Computed values

BEEF-vdW predicts that substitutional S on the B site in tetragonal dichromium boride (substituted fraction x = 1/8) (remark: doubtful: it includes the strain energy of another functional's geometry) has a substitutional energy of 1.2 eV.
r²SCAN+SOC gives the (11-20) surface of SrMgAu2Ge2 [P-3m1] (6.6 Å film) a DOS within ~0.2 eV of E$_{F}$ of 0.480 states/eV per atom.
HSE06 predicts that Mg$_{2}$Ta$_{2}$O$_{7}$ [P$\bar{1}$] has a formation energy from the elements of -3.0 eV atom⁻¹.
HSE06 gives substitutional Fe on the Pd site in TiPd$_{2}$ [I4/mmm] (substituted fraction x = 1/18) a DOS within ~0.4 eV of E$_{F}$ of 0.445 states/eV per atom, a spin polarization ratio near the Fermi energy of -1.61 %, a total spin magnetic moment of the cell of 2.603 μB and a maximum site-projected spin moment of 3.207 μB.
vdW-DF-C09 gives a neutral Li interstitial in CsMnCrF6 [P312] (27-atom cell, from the pure elements) (remark: doubtful: it includes the strain energy of another functional's geometry) a formation energy E$_{f}$ of -1.3 eV.
r²SCAN+D3(BJ)-ATM gives Cd$_{3}$Zn$_{2}$Te$_{5}$ [Cm] a formation energy from the elements of -0.5 eV atom⁻¹.
HSE06 gives substitutional As on the N site (site 2 of 4) in In$_{2}$AlN$_{3}$ [R3] (substituted fraction x = 1/24) (remark: doubtful: it includes the strain energy of another functional's geometry) a substitutional energy of 2.7 eV.
r²SCAN predicts that Hf$_{2}$PtNiSi$_{2}$(11$\bar{2}$0) surface [R3m] (film thickness 4.2 Å) has a conduction band minimum below the vacuum level of 3.8 eV.
r²SCAN+SOC predicts that a neutral Ga vacancy (4-fold site) in Ba$_{2}$Zn$_{4}$Ga$_{3}$Si [P$\bar{4}$m2] (30 atoms per supercell) has a DOS within ~0.4 eV of E$_{F}$ of 0.409 states/eV per atom.
r²SCAN gives substitutional Sb on the Bi site (3-fold site) in CaBi$_{2}$TiO$_{6}$ [R3] (substituted fraction x = 1/6) a substitutional energy of 0.0 eV.
HSEsol gives Ruddlesden-Popper strontium orthotitanate(001) surface (film thickness 6.3 Å) a valence band maximum below the vacuum level of 5.0 eV.
LDA predicts that PdCu$_{2}$Sn$_{4}$ [R$\bar{3}$m] has a DOS within ~0.2 eV of E$_{F}$ of 0.359 states/eV per atom.
r²SCAN-L predicts that YPtAg$_{2}$ [I4/mmm] (remark: doubtful: it includes the strain energy of another functional's geometry) has a formation energy from the elements of -0.6 eV atom⁻¹.
WC predicts that Sn$_{5}$Te$_{6}$(110) surface [C2/m] (film thickness 18.6 Å) has an E$_{vac}$ − E$_{F}$ of 4.6 eV.
WC predicts that a neutral Sc-on-Y antisite in YSc$_{2}$N$_{3}$ [P$\bar{3}$m1] (24 atoms per supercell) has a DOS within ~0.4 eV of E$_{F}$ of 0.041 states/eV per atom.
HSE06 predicts that TaWGeSi$_{3}$ [P4mm] has a DOS within ~0.4 eV of E$_{F}$ of 0.188 states/eV per atom.
HSE06 gives Rb$_{2}$Li$_{4}$Ac$_{2}$Bi$_{3}$Sb [Cm] a bulk modulus B$_{0}$ of 23 GPa.
HSE06 gives Cr$_{4}$AuGaC$_{2}$(11$\bar{2}$0) surface [P$\bar{6}$m2] (film thickness 5.7 Å) a DOS within ~0.2 eV of E$_{F}$ of 0.250 states/eV per atom, a spin polarization ratio near the Fermi energy of 6.36 % and a maximum site-projected spin moment of 2.808 μB.
MACE-MPA-0 (machine-learned potential) predicts that a neutral Be vacancy in BeCdHgTe$_{3}$ [Cm] (supercell size: 36 atoms, reference: pure elements) has a formation energy E$_{f}$ of 0.7 eV.
HSE06 predicts that MgIrGe(100) surface [P4/nmm] (film thickness 10.2 Å) has a theoretical bandgap energy of 0.0 eV.
r²SCAN predicts that Si substituting for Al (site 2 of 5) in Al5B2P2As5 [R3m] (1 in 15) has a substitutional energy of 1.8 eV.
PBEsol predicts that substitutional Fe on the Pt site (next to 12 Pt) in CrPt$_{7}$ [Fm$\bar{3}$m] (Fe doping level: 14.3%) has an a-axis lattice constant of 7.722 angstrom, a mean dopant-site bond length (CN = 12) of 2.730 angstrom and a ΔV$_{atom}$/V$_{atom}$ of -2.730 %.
r²SCAN gives MgY$_{2}$S$_{3}$ [I4/mmm] a DOS within ~0.2 eV of E$_{F}$ of 0.257 states/eV per atom.
GFN1-xTB (tight binding) gives a neutral Ge-on-Sn antisite in SnGe$_{6}$Si [R3] (32 atoms per supercell) a DOS within ~0.4 eV of E$_{F}$ of 0.294 states/eV per atom.